Simulation summary

an O vacancy near the interface of GeO2 on Ge(001) (model 2), 1.5 Å into the Ge from interface 1, total charge 0, reaction: Ge-Ge + H2O → Ge-OH + H-Ge by HISS (remark: one path at one site in one model; the products have a lower arrangement; not checked against measurements) => relative energy of the final state (zero: separated neutral site and H2O gas molecule) 1.19 eV
a regular C-O bond near the interface of SiO2 on 4H-SiC(1-100), 0.4 Å into the amorphous SiO2 from interface 1, total charge 0, reaction: C-O + H2O → C-OH + H-O by HISS (remark: one path at one site in one model; may include a change elsewhere in the stack; the products have a lower arrangement; not checked against measurements) => relative energy of the final state (zero: separated neutral site and H2O gas molecule) 1.17 eV